Computed values

With r2SCAN shifted to the HSE06 gap, we obtain for Li₄SmTb₃Se₈ [R-3m] a refractive index at 589 nm (across c) of 2.73 and a refractive index at 589 nm (along c) of 2.57. With r2SCAN shifted to the HSE06 gap, we obtain for CsTaV₂O₈ [P2₁/m] a refractive index at 589 nm (at 28° from c) of 2.00, a refractive index at 589 nm (along b) of 2.01 and a refractive index at 589 nm (at 44° from a) of 2.04. With r2SCAN+U shifted to the HSE06 gap, we obtain for strontium manganite [C2/m] a refractive index at 589 nm (nearly perpendicular to the bc plane) of 2.12, a refractive index at 589 nm (at 5° from b) of 2.13 and a refractive index at 589 nm (along c) of 2.44. Calculations on Ga₂PoSe₂ [I4₁md] with r2SCAN+rVV10 shifted to the HSE06 gap yield a refractive index at 589 nm (across c) of 3.12 and a refractive index at 589 nm (along c) of 3.04. With r2SCAN shifted to the HSE06 gap, we obtain for NaPdUSe3 [Cmcm] a refractive index at 589 nm (along a) of 2.92, a refractive index at 589 nm (along b) of 2.80 and a refractive index at 589 nm (along c) of 2.22. With r2SCAN+rVV10 shifted to the HSE06 gap, we obtain for C26H30N4S4 [P-1] a refractive index at 589 nm (at 65° from a) of 1.61, a refractive index at 589 nm (at 30° from b) of 2.13 and a refractive index at 589 nm (at 19° from c) of 2.57. With r2SCAN+rVV10 shifted to the HSE06 gap, we obtain for Ca₅Sn₂As₆ [Pbam] a refractive index at 589 nm (along a) of 3.87, a refractive index at 589 nm (along b) of 3.95 and a refractive index at 589 nm (along c) of 3.93. Calculations on BaTiV₂O₈ [P-3m1] with r2SCAN shifted to the HSE06 gap yield a refractive index at 589 nm (across c) of 2.11 and a refractive index at 589 nm (along c) of 2.14. With r2SCAN shifted to the HSE06 gap, we obtain for KZn(BH4)3 [R3] a refractive index at 589 nm (across c) of 1.55 and a refractive index at 589 nm (along c) of 1.50. With r2SCAN shifted to the HSE06 gap, we obtain for CsAl(SeO₄)₂ [C2/m] a refractive index at 589 nm (along b) of 1.65, a refractive index at 589 nm (at 6° from a) of 1.65 and a refractive index at 589 nm (nearly perpendicular to the ab plane) of 1.68. Calculations on CaZrSiO5 [C2/c] with r2SCAN shifted to the HSE06 gap yield a refractive index at 589 nm (nearly perpendicular to the bc plane) of 1.79, a refractive index at 589 nm (along b) of 1.82 and a refractive index at 589 nm (at 7° from c) of 1.86. With r2SCAN+rVV10 shifted to the HSE06 gap, we obtain for C3H4N6O4 [Pna21] a refractive index at 589 nm (along a) of 2.37, a refractive index at 589 nm (along b) of 2.11 and a refractive index at 589 nm (along c) of 2.61.